Computed values

DFT-PBEsol gives a (1 1 0)-oriented surface of FeLuNO in P4/mmm (9.2 Å thick) a density of states within about 0.2 eV of the Fermi level of 0.538 states/eV per atom, a spin polarisation near the Fermi level of -71.17 % and a largest spin moment on one atom of 3.380 μB.

DFT-r2SCAN gives a (1 0 0)-oriented surface of RhIrLaSb2 in P4/nmm (4.6 Å thick) a density of states within about 0.2 eV of the Fermi level of 0.335 states/eV per atom.

DFT-PBEsol predicts that a thin film exposing the (100) face of AgBaSb (~7 Å thick, indexed on the ordered crystal's axes, outermost Ag replaced by Li) has a density of states within about 0.2 eV of the Fermi level of 0.503 states/eV per atom.

DFT-PBEsol gives a (1 1 0)-oriented surface of Zr2Hf2N3 in C2/m (9.2 Å thick) a density of states within about 0.2 eV of the Fermi level of 0.565 states/eV per atom.

DFT-HSE06 predicts that a (1 0 0)-oriented surface of CoZr3Si2 in Pnma (10.5 Å thick) has a density of states within about 0.2 eV of the Fermi level of 0.439 states/eV per atom.

DFT-r2SCAN predicts that a (11-20)-oriented surface of RuLiO3 in R3c (5.0 Å thick) has a density of states within about 0.2 eV of the Fermi level of 0.543 states/eV per atom.

HSE12 gives ScVB4 in P6/mmm a density of states within about 0.2 eV of the Fermi level of 0.167 states/eV per atom.

DFT-PBEsol predicts that the (110) surface of ThAu2In in Fm-3m (12.5 Å film) has a density of states within about 0.2 eV of the Fermi level of 0.584 states/eV per atom.